[MACE-MPA-0 (machine-learned potential)] Fe2CoGe [F-43m], Mo substituting for Ge, 1 in 8: substitutional energy = 0.90 eV
[r²SCAN] CaPd₃Au [Imma, #74], neutral Au self-interstitial, 30-atom cell: displacement d_max of the most displaced host atom = 1.730 Å
[r²SCAN] LuScNiGa [I4/mmm, #139]: N(E) within ~0.4 eV of EF = 0.550 states/eV per atom, mixing energy relative to Sc₂NiGa and Lu₂NiGa in the P4/mmm structure = 11.72 meV/atom
[PBEsol] IrAl₂(101̄0) surface [P6̄2m, #189], 18.4 Å film: work function Φ = 4.74 eV
[SevenNet-l3i5 (machine-learned potential)] CoPtNi2 [P4mm], Al substituting for Pt, 1 in 8: substitutional energy = -1.54 eV
[PBEsol] Cs4Ca4AsPSb2 [I4mm]: B0 = 20 GPa
[PBEsol] MgYPd, thin (001)-oriented layer, about 13 Å thick (on the ordered crystal's own axes): N(E) within ~0.2 eV of EF = 0.803 states/eV per atom
[PBEsol] TaNb₂SiC₄ [P3m1, #156], neutral C self-interstitial, 32-atom cell: N(E) within ~0.4 eV of EF = 0.351 states/eV per atom